formula	symmetry	functional	result
V₂FeO₆	C2/m, #12	r2SCAN+U	shear modulus G 38.5 GPa; E 93.7 GPa; Poisson ratio 0.22; mass density 4.13 g/cc; bulk modulus B 23.8 GPa; universal anisotropy factor A_U 6.4
Ni3Pa2O8	C2/m	HSE06	calculated band gap E_g 4.00 eV
ordered Ca₃Ga₀.₅Al₀.₅	I4/mmm, #139	r2SCAN	average partial charge on calcium by Bader partitioning 0.71 e; average partial charge on gallium by Bader partitioning -2.08 e; average partial charge on aluminum by Bader partitioning -2.17 e
Ba₂GeTe₂F₂	P4̄m2, #115	r2SCAN+rVV10	barium 5p occupation number per atom 6.0; Ba 5p-band center vs. VBM (occupied states) -13.19 eV; germanium 4s occupation number per atom 1.9; Ge 4s-band center vs. VBM (occupied states) -7.11 eV; germanium 4p occupation number per atom 2.0; Ge 4p-band center vs. VBM (occupied states) -3.39 eV